CuAl in P6_3/mmc, #194, Au-on-Cu substitution, 12.5% Au doping; DFT (r2SCAN); density of electronic states g(E) within roughly 0.4 eV on either side of the Fermi level 0.218 states/eV per atom
ScAlO3 in R32, In substituting for Al, 1 in 8; DFT (PBE); unit-cell parameter a 5.152 Å; unit cell dimension c 13.84 Å; average distance from the dopant site to its 6 nearest neighbors 2.179 Å; per-atom volume change ΔV/V0 2.601 %
Al4TaTi in Amm2, #38, (010) facet, t_film = 3.9 Å; optB88-vdW; work function 4.41 eV
NaCl-type NaBr; hybrid DFT (HSE06); computed band gap 5.44 eV; vs experimental value: band gap 7.5 eV (NaCl structure, approximate value)
Ti4CN3 in P4/mmm, #123, (110) facet, t_film = 4.2 Å; WC (remark: doubtful: it includes the strain energy of another functional's geometry); E_surf 1.77 J m⁻²
NbV2Te6 in C2/m, #12, neutral interstitial vanadium, 27-atom host supercell; DFT (PBEsol); density of electronic states g(E) within roughly 0.4 eV on either side of the Fermi level 0.616 states/eV per atom; DOS spin polarization near EF 9.92 %; M_tot per cell 2.429 μ_B; largest atomic spin magnetic moment 1.622 μ_B
AlGaNP in P3m1, #156, Fe-on-Ga substitution, 1 out of 9; DFT (PBEsol); energy of substitution 1.45 eV
CoMnAs in P4/nmm, #129, (100) facet, t_film = 9.0 Å; DFT (PBEsol); mean NN distance 2.357 Å; slab thickness between the outermost nuclei 7.470 Å; smallest interatomic separation 2.302 Å